{"formula": "monoclinic Ga2O3", "case": "As-on-O substitution, charge 0, spin 1/2, on the O site with 3 Ga at a mean 1.91 Å, about Cs symmetry, nucleus: As with 3 Ga at 2.26 to 2.34 Å, part of the defect and with the most spin", "xc": "HSE", "remark": "this charge is never the stable one; the isotropic part lacks core polarization; in a test radical the isotropic part was over 25% off the all-electron value", "⁷⁵As A-tensor principal value closest to zero [MHz]": 42.0, "intermediate-magnitude principal value of the ⁷⁵As hyperfine tensor [MHz]": 42.3, "⁷⁵As principal hyperfine coupling constant of largest magnitude [MHz]": 732}
{"formula": "4H-SiC", "case": "As-on-Si substitution adjacent to interstitial C, 4H polytype, charge 0, spin 1/2, on the hexagonal site of Si, about Cs symmetry, nucleus: As with 4 C at 1.77 to 1.93 Å, part of the defect, 1.77 Å from the atom with the most spin", "xc": "HSE", "remark": "the isotropic part lacks core polarization; in a test radical the isotropic part was over 25% off the all-electron value", "⁷⁵As A-tensor principal value closest to zero [MHz]": -58.6, "intermediate-magnitude principal value of the ⁷⁵As hyperfine tensor [MHz]": -60.4, "⁷⁵As principal hyperfine coupling constant of largest magnitude [MHz]": -74.3}
{"formula": "GaAs", "case": "F-on-As substitution, charge +1, spin 1/2, about Cs symmetry, nucleus: As with 4 Ga at 2.45 Å, 6.19 Å from the atom with the most spin, mean of 2 alike", "xc": "HSE", "remark": "this charge is never the stable one; the isotropic part lacks core polarization; in a test radical the isotropic part was over 25% off the all-electron value", "⁷⁵As A-tensor principal value closest to zero [MHz]": 35.9, "intermediate-magnitude principal value of the ⁷⁵As hyperfine tensor [MHz]": 36.9, "⁷⁵As principal hyperfine coupling constant of largest magnitude [MHz]": 53.6}
{"formula": "Si", "case": "substitutional As dopant adjacent to the vacancy, charge 0, spin 1/2, about Cs symmetry, nucleus: As with 3 Si at 2.40 to 2.41 Å, part of the defect, 3.75 Å from the atom with the most spin", "xc": "HSE", "remark": "the isotropic part lacks core polarization; in a test radical the isotropic part was over 25% off the all-electron value", "⁷⁵As A-tensor principal value closest to zero [MHz]": 49.9, "intermediate-magnitude principal value of the ⁷⁵As hyperfine tensor [MHz]": 51.1, "⁷⁵As principal hyperfine coupling constant of largest magnitude [MHz]": 54.8}
{"formula": "monoclinic ZrO2", "sg": "P21/c", "case": "As on Zr's site, charge 0, spin 1/2, about C1 symmetry, nucleus: As with 4 O at 1.78 to 2.15 Å, part of the defect and with the most spin", "xc": "HSE", "remark": "this charge is never the stable one; the isotropic part lacks core polarization; in a test radical the isotropic part was over 25% off the all-electron value", "⁷⁵As A-tensor principal value closest to zero [MHz]": 4634, "intermediate-magnitude principal value of the ⁷⁵As hyperfine tensor [MHz]": 4652, "⁷⁵As principal hyperfine coupling constant of largest magnitude [MHz]": 4931}